First-principles data

crystal	symmetry	theory	result
HgCd2O3	R-3m	r2SCAN shifted to the HSE06 gap	calculated absorption edge offset above E_g 0.21 eV; energy at which direct absorption first reaches 10 per micrometre 3.38 eV; absorption coefficient at 589 nm from direct transitions 1.5 per μm; ideal PCE at 0.5 μm absorber thickness (direct transitions only) 21.4 %
WRh2Pt	I4/mmm	r2SCAN	calculated energy gap 0.00 eV